Computed values

With DFT (PBEsol), we obtain for rhombohedral LaAuGa2 (R-3m, rhombohedral) a lowest zone-center optical phonon frequency (negative if imaginary) of 74.65 cm-1.
Calculations on orthorhombic Sr2OI2 (Ibam, orthorhombic) ((100) biaxial strain, ε∥ = +2%, ε⊥ = 0) with r2SCAN+D4 yield a lowest zone-center optical phonon frequency (negative if imaginary) of 39.32 cm-1, a ⟨ε∞⟩ of 3.606 and a directionally averaged long-wavelength refractive index of 1.899.
With PET-MAD-S 1.6 (machine-learned potential), we obtain for HgMg3SeTe3 (P3m1) a lowest zone-center optical phonon frequency (negative if imaginary) of 18.12 cm-1.
With HSE06 hybrid DFT, we obtain for orthorhombic YNiB2 (Amm2, orthorhombic) (+1.5% [100] uniaxial strain) a lowest zone-center optical phonon frequency (negative if imaginary) of 140.5 cm-1.